Crystal; Symmetry; Method; Bulk modulus B [GPa]
Rb2Pb2Ge2O7; P-3m1; r2SCAN; 42
nickel aluminum antimonide Ni₆AlSb; P4/mmm; r2SCAN; 195
Y₂Ir₃Ga intermetallic; R-3m; r2SCAN; 175
Pd7ZnP2Te2; I4/mmm; r2SCAN; 121